Calculated properties

We ran r²SCAN on wurtzite Al0.75Sc0.25N with B on 2.08% of the cation sites (stress-free, one quasi-random Al35Sc12BN48 cell) and found that its static permittivity perpendicular to c (at fixed strain) is 9.33 and its static permittivity along c (at fixed strain) is 12.24.
We ran HISS on F interstitial in amorphous InGaZnO₄ (site of a twofold-coordinated fluoride anion at charge -1, F–Ga and F–In distances of 1.88 and 2.39 Å respectively, Fermi energy at the conduction band edge, with respect to ½F₂) (remark: a learned potential made the glass; not checked against measurements; one site in one model; includes a lasting rearrangement of the glass) and found that its formation energy (charge -1) is -4.05 eV.
When MoCl5 adsorbed on a full inhibitor layer of trimethoxy(phenyl)silane (bound by SiPh(OMe)3 + H* → SiC8H11O2* + CH4O; 2.1 per nm²) on OH-terminated amorphous SiO₂ (4.1 OH nm⁻²) (supercell area of 1.45 nm²) is calculated with HSE06-D3(BJ)//r2SCAN+rVV10 (remark: not checked against measurements; one patch of a glass that a learned potential made; the slab has a lower form), the molecular adsorption energy (negative if bound) is -0.81 eV.
We ran RPBE//rev-vdW-DF2 on the reaction CH3CH* → CH2CH* + H* on Si-terminated ZrSi2(021) (axes c < a < b) (remark: not checked against measurements) and found that its reaction energy (each species adsorbed separately) is -0.23 eV.
When a Mn-for-Si substitution (MnSi) in 4H-SiC (4H polytype, charge +1, spin 1, on the hexagonal site of Si, about C3v symmetry, nucleus: C with 4 Si at 1.87 to 1.90 Å, 3.61 Å from the atom with the most spin, mean of 3 alike) is calculated with r2SCAN on HSE06 geometries (remark: may be spin-contaminated), the net spin on the atom (in its Voronoi cell) is 0.000 electrons.
When Ca on C's site in C (space group Fd-3m) is calculated with r2SCAN with HSE06 band edges (remark: such peaks were too low in GaN), the emission peak if radiative (electron capture at charge 0) is 2.49 eV.
We ran scalar-relativistic CCSD(T) on a free pair of neutral barium and iridium atoms (most stable electronic state found, E = 0 for the dissociated atoms) (remark: not checked against measurements; less sure, as one determinant describes the pair poorly) and found that its interaction energy (0.6 Å apart) is 2515.0 eV, its interaction energy (0.8 Å apart) is 869.2 eV and its interaction energy (0.9 Å apart) is 539.2 eV.
We ran optB88-vdW//r2SCAN+rVV10 on the reaction [C6H4N3]* + Ru(EtCp)2 → EtCp* + [C6H4N3]Ru(EtCp)* (Ru(EtCp)2 = bis(ethylcyclopentadienyl)ruthenium) at a full inhibitor layer of benzotriazole (bound by benzotriazole → C6H4N3* + ½ H2; 5.0 per nm²), less one molecule per cell, on bare TiN(100) (1.78 nm² cell) (remark: not checked against measurements; from a constrained structure, not a true saddle) and found that its transition-state energy (relative to the separated reactants) is 8.58 eV and its activation barrier (from the adsorbed state) is 9.41 eV.